PET-OMat-S (machine-learned potential) predicts that Co2IrNb (#123) (under biaxial strain of +0.8% in the (110) plane) has a strain energy per atom of 2.582 meV/atom and a mean in-plane stress (negative in compression) of 3.890 GPa.

PBEsol+D3(BJ) predicts that zinc-blende MgSe (F-43m) (-2.4% biaxial strain in the (111) plane) has a strain energy per atom of 7.878 meV/atom and a mean in-plane stress (negative in compression) of -2.080 GPa.

r2SCAN predicts that CoH6Lu (#166) (ε_biax = +2.25% in the (0001) plane, all other strains zero) has a strain energy per atom of 5.225 meV/atom and a mean in-plane stress (negative in compression) of 5.092 GPa.

MS1 gives Ag3AlGa2O6 (#12) (+2% uniaxial deformation along [001]) a strain energy per atom of 3.177 meV/atom and a σ (uniaxial, tension positive) of 4.264 GPa.

GFN1-xTB (tight binding) gives Ga4Al2P3As3 (P-4m2) (+1.5% uniaxial strain along [100]) a strain energy per atom of 1.271 meV/atom and a σ (uniaxial, tension positive) of 1.235 GPa.

PBEsol gives CsN4RbV2 (#216) (+2% strain along [110], no Poisson relaxation) a strain energy per atom of 3.750 meV/atom and a σ (uniaxial, tension positive) of 3.384 GPa.

optB88-vdW predicts that AgHSe (#39) (under biaxial strain of +3% in the (100) plane) has a strain energy per atom of 1.969 meV/atom and a mean in-plane stress (negative in compression) of 0.495 GPa.

r2SCAN gives Cu2O2Sr (#141) (under biaxial strain of +0.5% in the (001) plane) a strain energy per atom of 0.112 meV/atom and a mean in-plane stress (negative in compression) of 0.454 GPa.

r2SCAN predicts that Cu4Te4Ti (#121) (-0.75% uniaxial deformation along [110]) has a strain energy per atom of 0.332 meV/atom and a σ (uniaxial, tension positive) of -0.600 GPa.

PBEsol gives BaSn2Te4Tl2 (#12) (-1.5% uniaxial deformation along [010]) a strain energy per atom of 0.960 meV/atom and a σ (uniaxial, tension positive) of -0.602 GPa.

r2SCAN+rVV10 predicts that Cl6CsInPb (#149) (-0.8% uniaxial deformation along [11-20]) has a strain energy per atom of 0.023 meV/atom and a σ (uniaxial, tension positive) of -0.028 GPa.

WC predicts that AgAlS2 (#156) (under biaxial strain of -1.5% in the (0001) plane) has a strain energy per atom of 4.002 meV/atom and a mean in-plane stress (negative in compression) of -2.437 GPa.

PET-MAD-S 1.6 (machine-learned potential) predicts that Na2NiO4Zn (#10) (-1.2% uniaxial deformation along [100]) has a strain energy per atom of 0.903 meV/atom and a σ (uniaxial, tension positive) of -2.414 GPa.

PBEsol predicts that GeN4SiZn2 (#82) (ε_biax = -3% in the (001) plane, all other strains zero) has a strain energy per atom of 29.61 meV/atom and a mean in-plane stress (negative in compression) of -14.91 GPa.

GFN1-xTB (tight binding) predicts that rock salt InN (+1% uniaxial deformation along [111]) has a strain energy per atom of 0.653 meV/atom and a σ (uniaxial, tension positive) of 1.309 GPa.

PBEsol gives chalcopyrite CuBSe2 (I-42d) (+3% uniaxial strain along [110]) a strain energy per atom of 6.312 meV/atom and a σ (uniaxial, tension positive) of 3.966 GPa.